Simulation summary

monoclinic Sr2ScF7 [P2_1/c], (111) surface / r²SCAN / surface energy per unit area 0.6 J/m^2
Cs2TeO4 [Pnma], (010) surface / r2SCAN+rVV10 / surface energy per unit area 0.3 J/m^2
cubic Ag3AuTe2 [I4_132], (110) surface / r²SCAN / surface energy per unit area 0.2 J/m^2
Mn2Fe3Al3 [Immm], (114) surface / r²SCAN / surface energy per unit area 1.7 J/m^2
LaVO3 [Pnma], (010) surface / r²SCAN (remark: may be polar) / surface energy per unit area 1.5 J/m^2
Al2Se2S [Imm2], (100) surface / r²SCAN / surface energy per unit area 0.5 J/m^2
tetragonal ordered CdSe0.5S0.5 [I-42d], (001) surface / r2SCAN+rVV10 / surface energy per unit area 0.7 J/m^2
orthorhombic CaTi2O4 [Cmcm], (110) surface / r2SCAN+rVV10 / surface energy per unit area 1.6 J/m^2
monoclinic nickel metaphosphate [C2/c], (001) surface / r2SCAN+U / surface energy per unit area 0.8 J/m^2
rhombohedral Y3Rh4Hg [R-3m], (0001) surface / PBEsol / surface energy per unit area 1.6 J/m^2
orthorhombic Cd2SnSiN4 [Pmn2_1], (120) surface / r²SCAN / surface energy per unit area 1.4 J/m^2
SrCoGa4 [Pmma], (001) surface, no spin / r²SCAN / surface energy per unit area 0.8 J/m^2
Tm3NiRhIn4 [P-6], (10-10) surface, no spin / r2SCAN+rVV10 / surface energy per unit area 1.5 J/m^2
wurtzite lithium bromide, (21-30) surface / r²SCAN / surface energy per unit area 0.2 J/m^2
trigonal LaAgTe2 [P3m1], (11-20) surface / r²SCAN / surface energy per unit area 0.5 J/m^2
CdSbSe2Cl [C2/m], (20-1) surface / r2SCAN+rVV10 (remark: perhaps lowered by a distortion) / surface energy per unit area 0.4 J/m^2